## Sr₂IrGe (Amm2)
r2SCAN results
light transmittance τ_v of a 10 nm layer: 35 %

## Ba2In2Bi2P (C2/m)
r2SCAN+rVV10 results
light transmittance τ_v of a 10 nm layer: 35 %